With r²SCAN, we obtain for an O atom (of a hydroxyl; neighbours Zn at 2.00 Å (which has 3 O), Zn at 2.01 Å (4 O), Zn at 2.02 Å (4 O); H at 1.021 Å; 1.02 Å from the defect) at interstitial H (charge -1; as a hydroxyl; nearest metals Zn at 2.4 Å, Zn at 2.5 Å, Zn at 2.5 Å, Zn at 2.6 Å and Zn at 2.7 Å) in amorphous In-Zn oxide (In:Zn = 1:5) (remark: not checked against measurements; a learned potential made the glass; metals trap two of the electrons, and in HSE06 such forms are almost never as stable as charge +1; includes a lasting rearrangement of the glass; without the cell's charged background, about 0.2 eV higher per unit of positive charge; with the core hole its sign may differ) an O 1s BE shift (initial state only) vs. mean O BE of the defect-free film of 0.39 eV and an initial-state oxygen 1s core-electron binding energy minus that of the same atom without the defect of 0.04 eV.
Calculations on an O atom (bonded to 2 In, 1 Ga and 1 Zn; 2.49 Å from the defect) at an O vacancy holding two H (charge +2; as one H on metal and a hydroxyl; the missing O was bonded to 2 In, 1 Ga and 1 Zn; nearest metals Ga at 2.0 Å, In at 2.2 Å, Zn at 2.5 Å, In at 2.5 Å and Zn at 3.2 Å) in InGaZnO₄ with an amorphous structure with r²SCAN (remark: not checked against measurements; a learned potential made the glass; without the cell's charged background, about 0.2 eV higher per unit of positive charge; with the core hole its sign may differ) yield an O 1s BE shift (initial state only) vs. mean O BE of the defect-free film of 0.36 eV and an initial-state oxygen 1s core-electron binding energy minus that of the same atom without the defect of 0.14 eV.
With r²SCAN, we obtain for an O atom (bonded to 2 In and 1 Ga; to 3 In and 1 Ga without the defect; 3.24 Å from the defect) at an O vacancy (charge 0; the missing O was bonded to 2 In and 1 Ga; nearest metals In at 1.6 Å, In at 1.8 Å, Ga at 2.2 Å, Ga at 3.6 Å and Ga at 3.7 Å) in amorphous indium-gallium oxide (1:1 In:Ga) (remark: not checked against measurements; a learned potential made the glass; with the core hole its sign may differ) an O 1s BE shift (initial state only) vs. mean O BE of the defect-free film of 0.48 eV and an initial-state oxygen 1s core-electron binding energy minus that of the same atom without the defect of -0.07 eV.
With r²SCAN, we obtain for an O atom (bonded to 1 In and 2 Ga; 3.84 Å from the defect) at interstitial H (charge -1; as a hydroxyl; nearest metals Zn at 2.4 Å, In at 2.5 Å, In at 2.5 Å, In at 2.6 Å and In at 2.9 Å) in amorphous 2:3:1 indium-gallium-zinc oxide (remark: not checked against measurements; a learned potential made the glass; metals trap two of the electrons, and in HSE06 such forms are almost never as stable as charge +1; includes a lasting rearrangement of the glass; without the cell's charged background, about 0.2 eV higher per unit of positive charge; with the core hole its sign may differ) an O 1s BE shift (initial state only) vs. mean O BE of the defect-free film of 0.34 eV and an initial-state oxygen 1s core-electron binding energy minus that of the same atom without the defect of 0.10 eV.
With r²SCAN, we obtain for an O atom (bonded to 3 Ga; 3.28 Å from the defect) at an O vacancy (charge +2; the missing O was bonded to 1 Ga and 2 Zn; nearest metals Ga at 1.8 Å, Zn at 2.1 Å, Zn at 2.2 Å, Ga at 3.2 Å and Zn at 3.5 Å) in amorphous gallium-zinc oxide (1:1 Ga:Zn) (remark: not checked against measurements; a learned potential made the glass; without the cell's charged background, about 0.2 eV higher per unit of positive charge; with the core hole its sign may differ) an O 1s BE shift (initial state only) vs. mean O BE of the defect-free film of 0.32 eV and an initial-state oxygen 1s core-electron binding energy minus that of the same atom without the defect of 0.45 eV.
With r²SCAN, we obtain for an O atom (bonded to 2 In and 1 Ga; 2.55 Å from the defect) at interstitial H (charge -1; as a hydroxyl; nearest metals Ga at 2.3 Å, In at 2.4 Å, In at 2.6 Å, Zn at 2.7 Å and In at 2.7 Å) in amorphous In-Ga-Zn oxide (In:Ga:Zn = 4:1:1) (remark: not checked against measurements; a learned potential made the glass; metals trap two of the electrons, and in HSE06 such forms are almost never as stable as charge +1; without the cell's charged background, about 0.2 eV higher per unit of positive charge; with the core hole its sign may differ) an O 1s BE shift (initial state only) vs. mean O BE of the defect-free film of 0.11 eV and an initial-state oxygen 1s core-electron binding energy minus that of the same atom without the defect of -0.12 eV.
With r²SCAN, we obtain for an O atom (bonded to 2 In and 2 Ga; 3.67 Å from the defect) at interstitial H (charge -1; as a hydroxyl; nearest metals In at 2.6 Å, In at 2.7 Å, Ga at 2.9 Å, Ga at 3.0 Å and Ga at 3.2 Å) in amorphous indium-gallium oxide (1:2 In:Ga) (remark: not checked against measurements; a learned potential made the glass; metals trap two of the electrons, and in HSE06 such forms are almost never as stable as charge +1; includes a lasting rearrangement of the glass; without the cell's charged background, about 0.2 eV higher per unit of positive charge; with the core hole its sign may differ) an O 1s BE shift (initial state only) vs. mean O BE of the defect-free film of -0.03 eV and an initial-state oxygen 1s core-electron binding energy minus that of the same atom without the defect of 0.13 eV.
With r²SCAN, we obtain for an O atom (bonded to 3 In and 1 Zn; 3.45 Å from the defect) at interstitial H (charge +1; as a hydroxyl; nearest metals In at 2.6 Å, In at 2.6 Å, In at 2.7 Å, In at 3.1 Å and In at 3.3 Å) in amorphous 3:1:2 indium-gallium-zinc oxide (remark: not checked against measurements; a learned potential made the glass; without the cell's charged background, about 0.2 eV higher per unit of positive charge; with the core hole its sign may differ) an O 1s BE shift (initial state only) vs. mean O BE of the defect-free film of 0.57 eV and an initial-state oxygen 1s core-electron binding energy minus that of the same atom without the defect of 0.07 eV.